Simulation summary

According to DFT-r2SCAN, intermetallic Cu$_{6}$Al (R$\bar{3}$, No. 148) has a unit-cell edge length a of 10.70 Å, a lattice constant c of 2.527 Å, a theoretical density of 8.123 g/cm³ and a mean distance to the closest neighbouring atom of 2.467 Å.
At the EV93 level, CaLaIr4As4 (P4/mmm) (+4.5% biaxial strain in the (001) plane) (remark: doubtful) shows an average DOS within approximately ±0.2 eV of the Fermi level of 0.798 states/eV per atom.
At the DFT-HSE06 level, ZrSiC$_{2}$ (Pmc2$_{1}$, No. 26) (remark: doubtful: it includes the strain energy of another functional's geometry) shows an E$_{form}$ of -0.18 eV atom⁻¹.
According to DFT-PBEsol, manganese palladium phosphide (MnPdP) (P$\bar{6}$2m, No. 189) (magnetic configuration: parallel) has a mean atomic volume of 13.2 A^3/atom.